At the DFT-r2SCAN level, CoIr [#51] shows a rigidity modulus of 124 GPa, a modulus of elasticity in tension of 324 GPa, a Poisson ratio of 0.30, a ρ of 16.5 g/cc, a bulk modulus of 273 GPa and an elastic anisotropy index Aᵁ of 0.12.